When Hf3GeO8 (space group Pmm2, orthorhombic) (at 12 gigapascals) is calculated with HSE06@PBE, the theoretical band-gap energy is 3.9 eV.

When cubic potassium hexabromostannate ((001) in-plane biaxial strain of +1.6%, no out-of-plane cell relaxation) is calculated with PBE0@PBE, the theoretical band-gap energy is 3.0 eV.

When In3Ga2Al2As7 (space group R3m, rhombohedral) ((0001) in-plane biaxial strain of +1%, no out-of-plane cell relaxation) is calculated with DFT-LDA, the theoretical band-gap energy is 0.0 eV.

When HfTiO4 (hafnium titanate) (space group Pmmn, orthorhombic) is calculated with GGA-PBEsol, the theoretical band-gap energy is 2.2 eV. When HfTiO4 (orthorhombic, Pbcn) is measured, the optical gap is 3.42 eV (film, as deposited, indirect allowed transition, XPS Hf:Ti 0.48:0.52, optical absorption).